Calculated properties

r²SCAN+rVV10 with HSE06 band edges predicts that PtS2 on WS2 has an electron barrier from the lower sheet into the upper of -0.454 eV.
r²SCAN+rVV10 with HSE06 band edges gives monolayer ZrS2 stacked on monolayer MoTeSe an electron barrier from the lower sheet into the upper of -0.745 eV.